Computed values

crystal, symmetry, system, theory, remark, result
cluster of 2 manganese atoms on the ruthenium (0001) surface with a quarter monolayer of oxygen ordered (2×2) in hcp hollow sites, -, -, r2SCAN+rVV10, "the slab's magnetism may be an artefact; this method missed its lab check; reactions weren't searched for, so a lower one may exist", energy difference E(surface bonds broken) − E(lowest intact form) -0.65 eV
low quartz (silicon(IV) oxide), -, "Ir interstitial defect, charge 0, spin 1/2, about C1 symmetry", PBEsol on HSE06 geometries, -, spin population summed over all Ir atoms 0.83 electrons; spin population summed over all O atoms 0.17 electrons; spin population summed over all Si atoms 0.00 electrons
aqueous-phase Si–H scission of SiH3-H by the NH2O⁻ ion, -, "3 further explicit waters, etchant at 1 mol/L, associative path", r2SCAN-D4/SMD//B3LYP-D4, this method missed its lab check; the change with temperature is unreliable, log10 of the pseudo-first-order Eyring rate constant per bond in s⁻¹ at 80 °C and 1 mol/L etchant 3.2
GaAs (gallium monoarsenide), -, "Ga-site Pt, charge -2, spin 1/2, about Cs symmetry, nucleus: As with 4 Ga at 2.45 to 2.47 Å, 6.1 Å from the atom with the most spin, mean of 2 alike", PBEsol on HSE06 geometries, the isotropic part lacks core polarization; in a test radical the isotropic part was over 25% off the all-electron value, "A_iso(⁷⁵As) 48.0 MHz; b(⁷⁵As) (anisotropic hf term, A∥ = a + 2b) 9.00 MHz"
amorphous Ga-Zn-O with Ga:Zn = 1:5, -, "Zn atom (neighbours O at 1.94, 2.03, 2.05 and 2.18 Å; nearest metal Zn at 2.94 Å; 5.17 Å from the defect) at an O vacancy holding one H (charge 0; as H on metal; the missing O was bonded to 2 Ga and 1 Zn; nearest metals Ga at 1.8 Å, Ga at 1.8 Å, Zn at 1.9 Å, Zn at 3.3 Å and Zn at 3.4 Å)", HSE06 on r2SCAN geometries, a learned potential made the glass; it may ionize in a larger cell; this form is never the stable one in HSE06, s contribution to the local spin moment in the PAW sphere 0.002 electrons; p-orbital spin population in the atom's PAW sphere 0.002 electrons; l = 2 spin population in the atom's PAW augmentation sphere 0.002 electrons
amorphous In-Zn-O with In:Zn = 1:3, -, "In atom (bonded to 4 O; to 5 O without the defect; 2.60 Å from the defect) at an O vacancy (charge +2; the missing O was bonded to 1 In and 3 Zn; nearest metals Zn at 2.2 Å, Zn at 2.2 Å, In at 2.6 Å, Zn at 2.6 Å and Zn at 3.5 Å)", HSE06 on r2SCAN geometries, "such values missed their lab check, which had only other elements; a learned potential made the glass", ¹¹⁵In quadrupolar coupling constant C_Q -310 MHz
gaseous ZrCp2Cl, -, name: chlorobis(cyclopentadienyl)zirconium, binary-encounter-Bethe (BEB) theory on G0W0 levels//ωB97X-D3(BJ), not checked against measurements, maximum total electron-impact ionization cross section 33.1 Å²; electron energy at the ionization cross section maximum 69 eV
H-terminated Si(111) (one H per surface Si atom), -, "band of the torsion of CH3 bonded to N (mixed with the Hf-N stretch of N bonded to two C and Hf; torsion of CH3 bonded to C; one mode per cell) at the reacting site after the step Si-H* + Hf(NEtMe)4 → Si-Hf(NEtMe)3* + HNEtMe, 1.2 nm² cell", DFT-PBEsol, not checked against measurements; the product may have lower forms, surface-normal component of the infrared intensity per cell 0.1 km/mol
Ti2AlC, "P63/mmc, #194", Ti-site Sc, DFT (r2SCAN), not checked against measurements, heat of solution of scandium (references: bulk Sc and bulk Ti) 0.74 eV
cyclo[CCH2CH2CHCCH2CHCH]* + O* → cyclo[CCH2CHCHCCH2CHCH]* + OH* on Rh(100), -, -, harmonic transition-state theory on rev-vdW-DF2, this method missed its lab check on barriers, "log10 k_fwd (s⁻¹ per site, unit coverages) at 200 °C 1.9; log10 k_fwd (s⁻¹ per site, unit coverages) at 300 °C 3.7; log10 k_fwd (s⁻¹ per site, unit coverages) at 400 °C 5.1; log10 kb (s⁻¹ per site, unit coverages) at 300 °C 1.9"
amorphous In-Zn-O with In:Zn = 5:1, -, "O atom (bonded to 1 In and 2 Zn; 3.57 Å from the defect) at an O vacancy (charge +2; the missing O was bonded to 3 In and 1 Zn; nearest metals Zn at 2.1 Å, In at 2.4 Å, In at 2.5 Å, In at 2.6 Å and In at 3.1 Å)", HSE06 on r2SCAN geometries, such values missed their lab check; a learned potential made the glass, nuclear quadrupole coupling constant C_Q of ¹⁷O -3.62 MHz
antiferrodistortive strontium titanium trioxide, -, "Ti-site Rh, net spin 2 μB at charge +1 and 1 μB at charge 0", hybrid DFT (HSE06), depends on the cell's size; may include a distortion of the host itself; such energies were too low in their lab check, vertical emission energy for radiative capture of an electron by the defect in charge state +1 1.51 eV; vertical photoionisation energy for electron release from charge state 0 3.24 eV; vertical photoluminescence energy for hole capture at charge 0 0.11 eV; vertical optical transition energy for hole ionization at q = +1 1.84 eV
the aqueous cleavage of the B-O bond of B(OH)2-OSi(OH)3 (a cluster model of borosilicate glass) by F⁻, -, "2 further explicit waters, etchant at 1 mol/L, associative path", ωB97M-V/SMD//B3LYP-D4, this method missed its lab check, "ΔG(separated reactants → reactant complex) at 25 °C -8.1 kJ mol⁻¹; Gibbs energy of activation Δ‡G for TS1 measured from the isolated reactants (formation of the B-F bond, 25 °C) 17.2 kJ mol⁻¹; Gibbs free energy of the intermediate (adduct) relative to the separated reactants at 25 °C -14.0 kJ mol⁻¹; ΔG of TS2 vs. separated reactants (B–O cleavage, 25 °C) 57.0 kJ mol⁻¹; G(product complex) − G(separated reactants) at 25 °C -8.8 kJ mol⁻¹"
"Au(111) slab, initially bare, with O surface coverage of 4.6 atoms per square nanometre", -, 0.87 nm² cell, r2SCAN+rVV10, "a rebuilt layer, which a real surface needn't reach; from a provisional projection", "initial mean ICOHP of intact Au–Au backbonds, surface Au later bonded to 1 added O -0.68 eV; final-state average ICOHP of the unbroken back bonds to Au of surface Au atoms having 1 added O neighbors -0.64 eV"
bare β-Si3N4(0001), -, "surface N atom (bonded to 2 Si, and to Sn of the adsorbate; 0.1 Å below the adsorbate-free surface's top heavy atom) beside intact adsorbed Sn(NMe2)4, coverage 0.67 per nm²", PBEsol ΔSCF on r2SCAN+rVV10 geometries, "its lab check passed, but had no case like this; the surface is metastable, as it has a lower form", "N 1s core ionization energy (relative to the vacuum level of the surface with no adsorbate, calibrated using one experimental peak) 403.01 eV; ΔBE(N 1s) vs. the substrate peak 0.20 eV"
"Ta(110) surface, no adsorbates or surface termination groups", -, "reaction OMe* + H* → MeOH (ligand's removal by adsorbed hydrogen; following MeOH → OMe* + H*), 1.23 nm² cell", RPBE//r2SCAN+rVV10, not checked against measurements, "energy change of reaction, final state = separated products 2.46 eV; ΔEr to the adsorbed product state, prior to desorption 2.21 eV; energy needed to release the adsorbed product into the gas phase 0.25 eV"
Ru(Me-amd)(CO) adsorbed on Al/Ru-terminated RuAl(110), -, "Me-amd: N,N'-dimethylacetamidinate", rev-vdW-DF2, -, longest carbon-nitrogen bond length in the adsorbate 1.48 Å; longest ruthenium-carbon bond length in the adsorbate 2.38 Å; C-C bond length of the adsorbed species 1.52 Å; r(Ru–N) within the adsorbate 2.09 Å; r(C–O) within the adsorbate 1.25 Å
"protolysis of Al(CH3CH(CH3)O)(CH3)2 by N2H4 in the gas phase, giving Al(CH3CH(CH3)O)(NH2NH)(CH3) and CH4", -, -, ωB97X-D3(BJ), -, reacting Al-C bond length in reactant 1 1.95 Å; Mayer bond index for the Al-C bond that reacts in the first reactant 1.08; Al partial charge in the first reactant (Hirshfeld scheme) 0.61 e; second reactant's reacting H–N bond length 1.02 Å; BO_Mayer(H–N) of the reacting bond in reactant 2 0.99
"aqueous cleavage of the Si-C bond of SiF3-CH=CH2 (a cluster model of a low-k film, as made or after a plasma) by F⁻", -, "3 further explicit waters, etchant at 1 mol/L, associative path", PBE0-D3(BJ)/SMD//B3LYP-D4, this method missed its lab check; the change with temperature is unreliable, log10 of the pseudo-first-order Eyring rate constant per bond in s⁻¹ at 80 °C and 1 mol/L etchant -3.5
atomic N on Al–Co-terminated CoAl(110) in the presence of 4.4 preadsorbed N per nm², -, 0.91 nm² cell, rev-vdW-DF2, "this method missed its lab check on clean surfaces; the program warned about an electronic state; the layer rearranges into a higher form than its reference, and a lower one may exist", ΔEf [NH3(g)/H2(g) reference] 0.73 eV; change in adsorption energy relative to the clean surface (positive = weaker binding) 0.68 eV
"bare, unpassivated (10-10) GaN", -, "N atom (bonded to 2 C and Sn, and to Ga of the surface; one of 2 alike) of intact adsorbed Sn(NMe2)4, coverage 1.01 per nm²", HSE06 ΔSCF on r2SCAN+rVV10 geometries, not checked against measurements, N 1s core-level shift relative to N bonded to 2 C and Sn in gas-phase Sn(NMe2)4 0.11 eV
"OH-covered monoclinic HfO2(-111) (2.3 terminal OH nm⁻², 2.3 bridging OH nm⁻²)", -, "band of the Hf-O stretch of OH bonded to two Hf (mixed with the bend of OH bonded to two Hf; the higher in wavenumber of 2 such; one mode per cell) at the reacting site before the step O-HfCl3* + H2O → O-HfCl2(OH)* + HCl (earlier: HfCl4 binds at O-H and loses Cl as HCl), 1.3 nm² cell", DFT-PBEsol, "not checked against measurements; less sure, as it couples to atoms that were held; rough, from few k-points", "absolute IR intensity A per cell (E ∥ surface, both directions summed) 82 km/mol"
the aqueous cleavage of the Ge-Si bond of GeH2(OH)-SiH3 (a cluster model of SiGe) by NH2O⁻, -, "3 further explicit waters, etchant at 1 mol/L, associative path", ωB97M-V/SMD//B3LYP-D4, this method missed its lab check; the change with temperature is unreliable; ωB97M-V's barriers for Ge and SiGe are far above those from measured etch rates, largest free energy barrier at 80 °C measured from the reactants or any preceding minimum 90.6 kJ mol⁻¹; log10 of the pseudo-first-order Eyring rate constant per bond in s⁻¹ at 80 °C and 1 mol/L etchant -0.5
unpassivated NiO(100) surface, -, "ligand transfer O* + SOCl2 → O-SOCl* + Cl*, which hands Cl to a top Ni atom (originally bonded to 5 O), 1.38 nm² cell", r2SCAN+rVV10, the saddle covers only a later part of the step; the saddle may be that of another motion, interatomic Cl-Ni distance in the activated complex (bond made by the reaction) 2.35 Å; interatomic S-O distance in the activated complex (bond made by the reaction) 1.56 Å; S-Cl separation at the saddle point (bond broken in the reaction) 4.24 Å; lower bound on the imaginary frequency of the transition state 51 cm^-1